According to HSE06 hybrid DFT, interstitial In near the interface of amorphous HfO2 on amorphous InGaZn4O7 (0.4 Å into the amorphous HfO2 from interface 1, bonded to 4 O at charge +3, bonded to 3 O at charge +1, Fermi level at the VBM of amorphous InGaZn4O7, against tetragonal In) (remark: one site in one model; includes a wider rearrangement of the stack; not converged with the cell's size; its depth differs with its charge; a hybrid's energy for a metal is a doubtful reference; not checked against measurements) has a formation energy (charge +3) of -6.82 eV.
According to HSE06 hybrid DFT, Cl on O's site next to Mg on Zr's site in monoclinic ZrO2 [P21/c] (charge -2, spin 1/2, on the O site with 3 Zr at a mean 2.09 Å, about C1 symmetry, nucleus: Zr with 7 O at 2.04 to 2.30 Å, 5.63 Å from the atom with the most spin) (remark: hardly checked against measurements for such a metal; much of the isotropic part may be the PAW potential's error; the isotropic part is numerically unsure by about 3 MHz; the orbital term is left out, and may be large; the isotropic part lacks core polarization) has a principal ⁹¹Zr hyperfine value (smallest in size) of -5.54 MHz, a principal ⁹¹Zr hyperfine value (middle in size) of -6.50 MHz and a principal ⁹¹Zr hyperfine value (largest in size) of -6.85 MHz.
According to G0W0@ωB97X-D3(BJ)//ωB97X-D3(BJ), gaseous CoCp(CO)(NMe3) (name: carbonyl(cyclopentadienyl)(trimethylamine)cobalt) (remark: not checked against measurements; a ground state's spin is unsure) has a binding energy of occupied level 1 (counted from the highest, with levels of like energy grouped) of 6.2 eV, a binding energy of occupied level 2 (counted from the highest, with levels of like energy grouped) of 6.7 eV, a binding energy of occupied level 3 (counted from the highest, with levels of like energy grouped) of 6.8 eV, a binding energy of occupied level 4 (counted from the highest, with levels of like energy grouped) of 7.2 eV, a binding energy of occupied level 5 (counted from the highest, with levels of like energy grouped) of 7.4 eV and a binding energy of occupied level 6 (counted from the highest, with levels of like energy grouped) of 8.1 eV.
At the r2SCAN meta-GGA level, an O atom (bonded to 2 Ga and 1 Zn; 3.79 Å from the defect) at an O vacancy with one H 2.2 Å away (charge -1; as H on metal; the missing O was bonded to 2 Ga and 1 Zn; the metals nearest to the vacant site are Ga at 1.2 Å, Zn at 1.9 Å, Ga at 2.4 Å, Ga at 2.7 Å and Zn at 3.1 Å) in a-GaZnO (Ga:Zn = 2:1) (remark: such values missed their lab check; a learned potential made the glass; metals trap two of the electrons) shows a quadrupole coupling C_Q of ¹⁷O of 3.78 MHz and a field-gradient asymmetry η of 0.49.
According to B3LYP-D4/C-PCM, the aqueous oxidation of the Ge-H bond in GeH3-H by H2O2 with HF (microsolvated by 3 additional waters, 1 M etchant with its components preassociated, oxidation in a single step) (remark: this method missed its lab check; B3LYP-D4 and ωB97M-V disagree, so the saddle may be misplaced; ωB97M-V's barriers for Ge and SiGe are far above those from measured etch rates) has a Gibbs energy rise at 25 °C (between the two points that set ωB97M-V's barrier) of 110.7 kJ/mol.
At the PBEsol ΔSCF on r²SCAN+rVV10 geometries level, a Cl atom (bonded to Hf, and to Al of the surface; one of 3 alike) of intact adsorbed HfCl4 on pristine (1-102) facet of α-phase Al2O3 (surface coverage 0.82 nm⁻²) (remark: not checked against measurements) shows a core-level Cl 2p3/2 binding-energy shift (relative to Cl bonded to Hf in gaseous HfCl4) of -1.75 eV.
According to transition-state theory with Eckart tunneling on PBE0-D3(BJ)//ωB97X-D3(BJ), the reaction of SiF(CH3)3 with HF to form SiF2(CH3)2 and CH4 in the gas phase (remark: the same calculation in ωB97M-V missed its lab check on rates) has a log10 of the rate constant in cm³ molecule⁻¹ s⁻¹ (100 °C, high-pressure limit) of -29.8, a log10 of the rate constant in cm³ molecule⁻¹ s⁻¹ (200 °C, high-pressure limit) of -26.3, a log10 of the rate constant in cm³ molecule⁻¹ s⁻¹ (300 °C, high-pressure limit) of -24.1 and a log10 of the rate constant in cm³ molecule⁻¹ s⁻¹ (400 °C, high-pressure limit) of -22.4.
At the PBEsol on rescaled r²SCAN geometries level, an unsupported (112) film with a thickness of 0.68 nm, made of NbAs [I4_1md] (asymmetric slab of 6 atomic layers, ordered F adlayer of 3.2 atoms/nm² on the Nb-terminated top surface, T = 300 K, transport along [11-1]) (remark: not checked against measurements; functionals differ widely on its moments) shows a ballistic conductance per width (Fermi level shifted by -0.2 eV) of 1.52 G₀/nm, a ballistic conductance per width (Fermi level shifted by -0.1 eV) of 2.68 G₀/nm, a ballistic conductance per width (Fermi level shifted by +0.1 eV) of 2.53 G₀/nm and a ballistic conductance per width (Fermi level shifted by +0.2 eV) of 1.93 G₀/nm.
At the PBE0-D3(BJ)/SMD//B3LYP-D4 level, the Si-N cleavage reaction in silicon nitride wet etching by aqueous HF2⁻ (model cluster Si(OH)3-NHSiH3) (4 extra explicit H2O, [etchant] = 1 M, associative pathway) (remark: this method missed its lab check) shows a Gibbs energy of the reactant complex relative to the separated reactants (25 °C) of 10.2 kJ/mol, a Gibbs energy of the first transition state relative to the separated reactants (Si-F forms and H transfer, 25 °C) of 46.4 kJ/mol, a Gibbs energy of the first intermediate relative to the separated reactants (adduct, 25 °C) of 30.5 kJ/mol, a Gibbs energy of the second transition state relative to the separated reactants (H transfer, 25 °C) of 44.0 kJ/mol, a Gibbs energy of the second intermediate relative to the separated reactants (adduct, 25 °C) of 4.9 kJ/mol and a Gibbs energy of the third transition state relative to the separated reactants (Si-N breaks, 25 °C) of 7.1 kJ/mol.
According to rev-vdW-DF2 with HSE06 band edges, F on P's site in InAl3P4 [P-43m] (an ordered alloy, with the pure elements as reservoirs) (remark: not checked against measurements) has a formation energy with Fermi level in mid gap of -1.76 eV and a most stable charge with Fermi level in mid gap of 0.00 e.
At the HSE06 hybrid DFT level, an O vacancy with 2 N in place of 2 O beside it near the interface of amorphous Al2O3 on β-Ga2O3(-201) (a-Al2O3 side of interface 1, d = 1.1 Å) (remark: one site in one model; a lower structure may be missing; involves a charge at which two N have bonded as N2 or its anion; the defect moves or rebonds away from this site; includes a wider rearrangement of the stack; not checked against measurements) shows a passivation reaction energy (negative if exothermic) exchanging atoms with N2 molecules and O2 molecules (Fermi level at mid-gap of β-Ga2O3) of 5.55 eV.
At the r²SCAN on r²SCAN+rVV10 geometries level, V-doped 2H-MoTe2 (P63/mmc) with 2% of Mo sites substituted (2.6×10²⁰ cm⁻³) (bulk layered structure, periodically repeated neutral impurities, r2SCAN+rVV10 lattice of the pure host, spin-orbit coupling not included) (remark: not checked against measurements; the mass is rough, as the band is strongly mixed) shows a band velocity relative to the undoped band's (corrected for the array's band folding, at the Fermi surface) of 0.89.
According to DD-PBE0 on HSE06 geometries, platinum at an interstitial site in wurtzite GaN (defect charge +3, electron spin 1/2, point symmetry ~C1) (remark: this charge is never the stable one) has a net spin on all the Ga atoms of 0.04 electrons, a net spin on all the N atoms of 0.50 electrons and a net spin on all the Pt atoms of 0.46 electrons.
According to r²SCAN+rVV10 on rev-vdW-DF2 geometries, an ordered monolayer of the phosphonic acid C7H9O3P (R-PO(OH)2 → RPO3H* + ½ H2, R = benzyl) on bare Ni(111) (3.85 molecules per nm², 2 per cell) (remark: this kind of calculation missed its lab check; such changes were mostly too negative) has a change in work function on coating of -1.76 eV.
At the binary-encounter-Bethe (BEB) theory on G0W0 levels//ωB97X-D3(BJ) level, gaseous TaCl3Br (name: bromotrichlorotantalum) (remark: not checked against measurements) shows a total electron-impact ionization cross section at 50 eV of 18.4 Å², a total electron-impact ionization cross section at 70 eV of 18.9 Å², a total electron-impact ionization cross section at 100 eV of 18.0 Å², a total electron-impact ionization cross section at 200 eV of 13.8 Å², a total electron-impact ionization cross section at 500 eV of 7.86 Å² and a total electron-impact ionization cross section at 1000 eV of 4.71 Å².
According to rev-vdW-DF2, the band of the symmetric Si-C stretch of CH3 bonded to Si (mixed with the symmetric Si-O stretch of O bonded to two Si; motion of the slab's own bonds; one mode per cell) at the reacting site after the step O-H* + SiMe3(OEt) → O-SiMe3* + EtOH on amorphous SiO2 with 4.1 OH per nm² (1.5 nm² cell) (remark: such values missed their lab check in r2SCAN+rVV10; one small patch, and a learned potential made the glass; the product may have lower forms; less sure, as it couples to atoms that were held) has a harmonic wavenumber of 577 cm-1.
At the ωB97X-D3(BJ) level, gaseous V(NtBu)Cl3⁺ (doublet, cation of: (tert-butylimido)trichlorovanadium) (remark: the ion is at best metastable) shows a V-N distance of 1.678 Å, a shortest V-Cl distance (center to ligand) of 2.076 Å, a longest V-Cl distance (center to ligand) of 2.093 Å, a smallest Cl-V-Cl angle of 111 degrees, a largest Cl-V-Cl angle of 117 degrees and a smallest Cl-V-N angle of 104 degrees.
At the HSE06 hybrid DFT level, the vacancy–lithium complex (V_Si–Li_i) in diamond cubic Si (charge q = +1, electron spin 1, symmetry ≈ C_3v) shows a net spin on all the Li atoms of 0.32 electrons and a net spin on all the Si atoms of 1.68 electrons.
At the harmonic transition-state theory on RPBE//rev-vdW-DF2 level, the reaction Al(N(CH3)2)2(dmap)* → Al(N(CH3)2)2* + dmap* on Al-terminated NiAl(100) (dmap: 1-dimethylamino-2-propoxide) shows a log10 of the forward rate constant in s⁻¹ (200 °C) of 10.0, a log10 of the forward rate constant in s⁻¹ (300 °C) of 10.5, a log10 of the forward rate constant in s⁻¹ (400 °C) of 10.9, a log10 of the backward rate constant in s⁻¹ (300 °C, per site at unit coverages) of 7.4 and a log10 of the reaction probability per collision from the gas (300 °C) of -0.4.
At the HSE06 (relaxed in HSE06) level, a-In-Zn-O (In:Zn = 5:1) containing an O_i defect (remark: a learned potential made the glass; not checked against measurements, and a related check on crystals missed) shows a standard deviation over sites of the transition level (0/-2) of 0.14 eV, a standard deviation over sites of the transition level (0/-1) of 0.30 eV, a standard deviation over sites of the transition level (-1/-2) of 0.24 eV and a standard deviation over sites of the transition level above valence band (-1/-2) of 0.25 eV.
According to LDA on r²SCAN+rVV10 geometries, N in place of O at the 180° domain wall on (010) in polar orthorhombic (Pca21) HfO2 (with the tetragonal pattern kept and the polar layers in register, at -2% biaxial strain across the polar axis, charge -1, defect at (0.25, 0.75, 0.25) of the non-polar parent's cell, 3-fold O site, one defect per 52 Å² of wall) (remark: not checked against measurements; uncorrected for its images' field, which can attract the wall) has a size of its energy difference between the two domains of 0.004 eV.
According to r²SCAN+rVV10, the band of the rock of NH2 bonded to Si (the lower in wavenumber of 2 such; 2 modes per cell) at the reacting site after the step Ru(dmbd)(CO)3 → Ru(dmbd)(CO)2* + CO (dmbd = 2,3-dimethylbutadiene) on β-phase Si3N4 (0001) surface with areal densities of 6.0 NH2/nm² and 6.0 NH/nm² (simulation cell of 1.5 nm²) (remark: such values missed their lab check in r2SCAN+rVV10; the product may have lower forms) has a harmonic wavenumber of the band's lowest mode of 837 cm-1 and a harmonic wavenumber of the band's highest mode of 857 cm-1.
According to r²SCAN on HSE06 geometries, the nitrogen–silicon complex (N_O–Si_Hf) in HfSiO4 [I4_1/amd] (charge 0, spin 1/2, about Cs symmetry, nucleus: N with 2 Si at 1.78 to 1.93 Å and 1 Hf at 2.41 Å, part of the defect and with the most spin) has a quadrupole coupling eQVzz/h of ¹⁴N of 4.75 MHz and a net spin on the atom (in its Voronoi cell) of 0.880 electrons.
According to rev-vdW-DF2, the H2O adsorbate on Rh(100) (remark: this method missed its lab check on binding energies) has a harmonic free energy of adsorption at 10 Pa (200 °C) of 0.51 eV, a harmonic free energy of adsorption at 10 Pa (300 °C) of 0.71 eV and a harmonic free energy of adsorption at 10 Pa (400 °C) of 0.91 eV.
At the r2SCAN meta-GGA level, rock salt ZnO with Na on 8.33% of the cation sites and Al on 8.33% of the cation sites (stress-free, one quasi-random Zn40Na4Al4O48 cell) (remark: the same calculation in r2SCAN+rVV10 missed its lab check) shows an energy relative to the wurtzite phase of 111.7 meV per formula unit.
According to rev-vdW-DF2 on r²SCAN+rVV10 geometries, one Ar atom in a-MgAl2O4 (guest in the most stable position of one cell, its centre 2.45 Å from the nearest atom of the empty glass, nearest guest–host pair Ar–Al at 2.56 Å) (remark: not checked against measurements; a learned potential made the glass) has a solution energy (from the free gas, negative if bound) of 1.91 eV.
According to r2SCAN meta-GGA, yttrium–silicon co-doped tetragonal ZrO2 (P42/nmc), on 12.5% and 6.25% of cation sites respectively, with 3.12% of O sites vacant as compensation (stress-free, Zr26Y4Si2O62 SQS supercell, one configuration) (remark: not checked against measurements; the tetragonal cell is distorted, and is tetragonal only on average; the atoms moved further after the cell was relaxed, which leaves some stress) has a mean optical permittivity of 4.75.
According to r2SCAN meta-GGA, an O atom (bonded to 2 In and 2 Zn; 2.97 Å from the defect) at interstitial H (charge +1; as a hydroxyl; nearest metals Zn at 2.4 Å, Zn at 2.5 Å, Zn at 2.5 Å, In at 2.6 Å and Zn at 2.6 Å) in a-InZnO (In:Zn = 1:2) (remark: such values missed their lab check; a learned potential made the glass) has a quadrupole coupling C_Q of ¹⁷O of 2.29 MHz and a field-gradient asymmetry η of 0.42.
According to PBEsol on rescaled r²SCAN geometries, a single O atom inserted into amorphous Zr41Si11N48 (averaged over cells, most stable site half occupied in equilibrium with ideal triplet O2 gas) (remark: not checked against measurements; a most stable site has a host atom moved to another place, and a lower one may have been missed; the glass itself settled at a site, which makes this unsure; a site's energy may be too low, if the glass itself settled; a learned potential made the glass) has a log10 of the gas pressure in bar (25 °C) of -155.9, a log10 of the gas pressure in bar (100 °C) of -122.6 and a log10 of the gas pressure in bar (400 °C) of -63.8.
At the DFT (PBEsol) level, diffusion of the interstitial N along the coincidence interface of tetragonal MoSi2(110) with Ti(0001) (matched at 4:9 surface cells, rotated by 0.1°, Ti strained by 2.8% and 2.5%) (remark: the same calculation in r2SCAN missed its lab check; an idealized interface; the defect probably lies lower away from the interface) shows a migration barrier (along [-111]) of 1.25 eV, a migration barrier (in the plane, perpendicular to [-111]) of 1.25 eV, a migration barrier in the easiest direction minus the bulk's of 0.31 eV and a migration barrier in the easiest direction minus the bulk's, plus the segregation energy of -5.14 eV.
According to r2SCAN meta-GGA, a Zn atom (with a share of the trapped electrons; neighbours O at 1.95, 2.07 and 2.10 Å; nearest metal Ga at 2.43 Å; 1.54 Å from the defect) at an O vacancy (charge 0; the missing O was bonded to 1 Ga and 2 Zn; nearest metals Ga at 1.4 Å, Zn at 1.5 Å, Zn at 1.8 Å, Ga at 3.3 Å and Ga at 3.4 Å) in a-GaZnO (Ga:Zn = 1:1) (remark: not checked against measurements; a learned potential made the glass; with the core hole its sign may differ) has an initial-state Zn 1s binding-energy shift (relative to its element's mean in the defect-free film) of 1.29 eV and an initial-state Zn 1s binding-energy shift (relative to the same atom without the defect) of 1.26 eV.
At the r²SCAN+rVV10 level, (Si, C)-codoped zb-Al0.67Sc0.33N (Si on 8.33% of cation sites, C on 8.33% of anion sites) (stress-free, Al28Sc16Si4C4N44 SQS supercell, one configuration) (remark: not checked against measurements) shows an energy relative to the wurtzite phase of 104.6 meV per formula unit.